DFT results

[HSE06 with spin-orbit coupling] Bi2Sr4Te3I2 [R-3m, #166]: Eg (HSE06+SOC) = 0.11 eV, topologically nontrivial band gap calculated with HSE06 = 0.11 eV
[HSE06 with spin-orbit coupling] ordered Na0.5Li0.5Pb [R-3m, #166]: Eg (HSE06+SOC) = 0.00 eV, topologically nontrivial band gap calculated with HSE06 = 0.00 eV
[HSE06 with spin-orbit coupling] RaPbO3 [Pm-3m]: Eg (HSE06+SOC) = 0.00 eV, E_inv (HSE06, negative for inverted bands) = -0.44 eV
[HSE06 with spin-orbit coupling] CdSb2Se [P6_3/mmc, #194]: Eg (HSE06+SOC) = 0.24 eV, E_inv (HSE06, negative for inverted bands) = -0.62 eV, topologically nontrivial band gap calculated with HSE06 = 0.24 eV
[HSE06 with spin-orbit coupling] TlBaH3 [Pm-3m, #221]: Eg (HSE06+SOC) = 0.00 eV, topologically nontrivial band gap calculated with HSE06 = 0.00 eV
[HSE06 with spin-orbit coupling] PdCsH3 [P6_3/mmc, #194]: Eg (HSE06+SOC) = 0.00 eV, topologically nontrivial band gap calculated with HSE06 = 0.00 eV
[HSE06 with spin-orbit coupling] Sn2PoTe [P4/mmm, #123]: Eg (HSE06+SOC) = 0.00 eV, E_inv (HSE06, negative for inverted bands) = -0.64 eV, topologically nontrivial band gap calculated with HSE06 = 0.00 eV
[HSE06 with spin-orbit coupling] SnBaNa2 [Pmmn, #59]: Eg (HSE06+SOC) = 0.16 eV, E_inv (HSE06, negative for inverted bands) = 0.48 eV, topologically nontrivial band gap calculated with HSE06 = 0.00 eV
[HSE06 with spin-orbit coupling] tin telluride (SnTe) [R-3m, #166]: Eg (HSE06+SOC) = 0.00 eV, E_inv (HSE06, negative for inverted bands) = -0.07 eV, topologically nontrivial band gap calculated with HSE06 = 0.00 eV
[HSE06 with spin-orbit coupling] tetradymite-type Bi2Te2Se: Eg (HSE06+SOC) = 0.27 eV, E_inv (HSE06, negative for inverted bands) = -0.28 eV
[HSE06 with spin-orbit coupling] cubic cesium lead iodide: Eg (HSE06+SOC) = 0.41 eV, E_inv (HSE06, negative for inverted bands) = 0.41 eV, topologically nontrivial band gap calculated with HSE06 = 0.00 eV
[HSE06 with spin-orbit coupling] Bi2Sb2Te3 [R-3m, #166]: Eg (HSE06+SOC) = 0.00 eV, E_inv (HSE06, negative for inverted bands) = -1.25 eV, topologically nontrivial band gap calculated with HSE06 = 0.00 eV
[HSE06 with spin-orbit coupling] GaMg2BiTe2 [P6_3/mmc, #194]: Eg (HSE06+SOC) = 0.00 eV, topologically nontrivial band gap calculated with HSE06 = 0.00 eV
[HSE06 with spin-orbit coupling] InNiNb [F-43m, #216]: Eg (HSE06+SOC) = 0.06 eV, E_inv (HSE06, negative for inverted bands) = -0.06 eV, topologically nontrivial band gap calculated with HSE06 = 0.06 eV
[HSE06 with spin-orbit coupling] SnHgTl2Te4 [I-42m, #121]: Eg (HSE06+SOC) = 0.38 eV, E_inv (HSE06, negative for inverted bands) = 1.28 eV, topologically nontrivial band gap calculated with HSE06 = 0.00 eV
[HSE06 with spin-orbit coupling] PoSe2 [P-3m1, #164]: Eg (HSE06+SOC) = 0.05 eV, E_inv (HSE06, negative for inverted bands) = 0.05 eV
[HSE06 with spin-orbit coupling] Ca4Bi2Te3Br2 [P-3m1]: Eg (HSE06+SOC) = 0.35 eV, topologically nontrivial band gap calculated with HSE06 = 0.35 eV
[HSE06 with spin-orbit coupling] Pb2CaAs2 [R-3m, #166]: Eg (HSE06+SOC) = 0.08 eV, E_inv (HSE06, negative for inverted bands) = -0.35 eV, topologically nontrivial band gap calculated with HSE06 = 0.08 eV
[HSE06 with spin-orbit coupling] Pb2Ba [P-3m1, #164]: Eg (HSE06+SOC) = 0.00 eV, E_inv (HSE06, negative for inverted bands) = -2.86 eV, topologically nontrivial band gap calculated with HSE06 = 0.00 eV
[HSE06 with spin-orbit coupling] CdTl4Te3 [I4/mcm, #140]: Eg (HSE06+SOC) = 0.06 eV, E_inv (HSE06, negative for inverted bands) = -1.07 eV, topologically nontrivial band gap calculated with HSE06 = 0.06 eV
[HSE06 with spin-orbit coupling] Bi2Po2Te [P-3m1, #164]: Eg (HSE06+SOC) = 0.00 eV, E_inv (HSE06, negative for inverted bands) = -1.04 eV, topologically nontrivial band gap calculated with HSE06 = 0.00 eV
[HSE06 with spin-orbit coupling] Bi2MgI2 [R-3m]: Eg (HSE06+SOC) = 0.47 eV, topologically nontrivial band gap calculated with HSE06 = 0.47 eV
[HSE06 with spin-orbit coupling] NaSnS [P-3m1]: Eg (HSE06+SOC) = 0.09 eV
[HSE06 with spin-orbit coupling] In2Bi2Te2Se3 [R-3m, #166]: Eg (HSE06+SOC) = 0.21 eV, E_inv (HSE06, negative for inverted bands) = -0.40 eV, topologically nontrivial band gap calculated with HSE06 = 0.21 eV
[HSE06 with spin-orbit coupling] Tl3PdI [Pm-3m, #221]: Eg (HSE06+SOC) = 0.00 eV
[HSE06 with spin-orbit coupling] LaSbPo [P21/m]: Eg (HSE06+SOC) = 0.00 eV, topologically nontrivial band gap calculated with HSE06 = 0.00 eV
[HSE06 with spin-orbit coupling] Mo2TaBiS6 [C2/m, #12]: Eg (HSE06+SOC) = 0.07 eV, topologically nontrivial band gap calculated with HSE06 = 0.07 eV
[HSE06 with spin-orbit coupling] Pb2SrSb2 [P-3m1, #164]: Eg (HSE06+SOC) = 0.11 eV, E_inv (HSE06, negative for inverted bands) = -0.15 eV, topologically nontrivial band gap calculated with HSE06 = 0.11 eV
[HSE06 with spin-orbit coupling] lead(II) oxide (PbO) [P6_3/mmc, #194]: Eg (HSE06+SOC) = 0.00 eV, E_inv (HSE06, negative for inverted bands) = -0.43 eV, topologically nontrivial band gap calculated with HSE06 = 0.00 eV
[HSE06 with spin-orbit coupling] HgBi2Te4 [R-3m, #166]: Eg (HSE06+SOC) = 0.06 eV, E_inv (HSE06, negative for inverted bands) = -0.13 eV, topologically nontrivial band gap calculated with HSE06 = 0.00 eV
[HSE06 with spin-orbit coupling] BiLaPo [P4/nmm, #129]: Eg (HSE06+SOC) = 0.00 eV, topologically nontrivial band gap calculated with HSE06 = 0.00 eV
[HSE06 with spin-orbit coupling] BaPbGeI4 [P2/m]: Eg (HSE06+SOC) = 0.54 eV, topologically nontrivial band gap calculated with HSE06 = 0.54 eV